At the DFT (PBEsol) level, LaPt2GeSi(100) (#129) (8.7 Å film) shows an electron work function of 4.11 eV.
At the SevenNet-l3i5 (machine-learned potential) level, InGa2P2As (#8) shows a B_0 of 61 GPa.